Q: What does DFT-PBEsol give for the Ni_{Sb} defect in rhombohedral Sb (substitution level 1/32)?
A: The substitution energy is 0.88 eV.

Q: What does DFT-HSE06 give for the Ta-Pt compound Ta₃Pt₄ [I4/mmm, #139] (remark: doubtful: it includes the strain energy of another functional's geometry)?
A: The formation energy is -0.84 eV/atom.

Q: What does DFT-r2SCAN give for the Al_{Fe} defect (site 3 of 3) in Mn-Fe-Pt-Ni compound MnFe₂Pt₂Ni [P4/mmm, #123] (substitution level 1/16) (remark: not the ground state)?
A: The density of states within about 0.4 eV of the Fermi level is 0.587 states/eV per atom, the spin polarisation near the Fermi level is -53.22 %, the net spin moment of the cell is 91.17 μB and the largest spin moment on one atom is 3.893 μB.

Q: What does HSE12s give for the Ru_{Co} defect (next to 4 Co and 8 Fe) in Fe-Co-Pd compound Fe₄Co₃Pd [I4/mmm, #139] (substitution level 1/12)?
A: The density of states within about 0.4 eV of the Fermi level is 0.260 states/eV per atom, the spin polarisation near the Fermi level is -13.50 %, the net spin moment of the cell is 76.84 μB and the largest spin moment on one atom is 3.590 μB.

Q: What does PBEsol+U give for MnBaS₂O₈ [P321, #150]?
A: The largest spin moment on one atom is 4.649 μB.

Task: estimate the DFT-PBEsol result for the (112̄0) surface of titanium cobalt sulfide Ti₃CoS₆ [R3̄, #148] (11.5 Å thick layer).
Answer: surface energy 0.80 J/m2

Task: estimate the DD-r²SCANH result for Ga₃In₃S₂Te₄ [Cm, #8].
Answer: calculated widest gap near the Fermi level 1.972 eV and calculated gap between filled and empty levels 1.972 eV

Q: What does DFT-PBEsol give for the calcium lanthanum telluride CaLa₃Te₄ [P6₃/mmc, #194]?
A: The density of states within about 0.4 eV of the Fermi level is 0.596 states/eV per atom.